Calculated properties

Formula  Space group  Case  Functional  Result
L12 YAl3  -  -  DFT-r2SCAN  density of states N(E) averaged over approximately EF ± 0.2 eV 0.286 states/eV per atom; GH 68.90 GPa; polycrystalline Young's modulus (Hill) 161.2 GPa; elastic stiffness coefficient c11 171.1 GPa; elastic stiffness coefficient c12 36.65 GPa; elastic stiffness coefficient c44 70.04 GPa
Zn3CTe  Pmmm, no. 47  constrained to the Zn3CSe lattice  DFT (LDA)  density of states N(E) averaged over approximately EF ± 0.2 eV 0.181 states/eV per atom